When Nb₂WMo₈ (C2/m) is calculated with MACE-MPA-0 (machine-learned potential), the mean atomic volume is 16.2 Å^3/atom. We ran HSE06 on the (110) facet of AgAlO₂ (I4̄2d) (t_film = 10.5 Å) and found that its calculated band-gap energy is 2.50 eV. When bulk AgAlO2 (orthorhombic β, Pna21) is measured, the band gap is 2.95 eV. When VCu₂ (I4/mmm) is calculated with PBEsol (remark: without LO-TO splitting), the top zone-centre optical mode is 257 cm⁻¹. When the (110) facet of Ca₂Ta₂O₇ (C2/m) (t_film = 5.4 Å) is calculated with PBEsol, the EA is 2.92 eV. We ran PBEsol+SOC on the (110) facet of CrMnIrSi (F4̄3m) (t_film = 4.1 Å) and found that its surface energy per unit area is 2.68 J/m². We ran SOGGA11 on ZrAuCu (P6̄m2) and found that its DOS within ~0.4 eV of EF is 0.627 states/eV per atom. We ran r2SCAN+rVV10 on the (110) facet of Zr₅NiZn₄ (P4/mmm) (t_film = 9.2 Å) and found that its work function is 4.11 eV. When the (100) surface of Ir4CuGa3 (I4/mmm) (4.2 Å film) is calculated with HSE06, the work function is 4.95 eV.